DD-RSH-CAM gives trigonal K2 Na1 O9 Ta3 (space group P-3m1, trigonal) a theoretical band gap of 4.35 eV.
HSE06+D3(BJ) predicts that monoclinic Hf1 Se2 Sn1 Te2 (space group Cm, monoclinic) has a theoretical band gap of 0.00 eV.
HSE06 predicts that monoclinic Au2 Pd6 V1 (space group C2/m, monoclinic) (remark: doubtful) has a formation energy of -0.29 eV per atom.
SevenNet-0 (machine-learned potential) predicts that tetragonal Ag1 Au1 La4 Ni8 Sb6 (space group I-42m, tetragonal) has a volume of 20.0 Å³ per atom.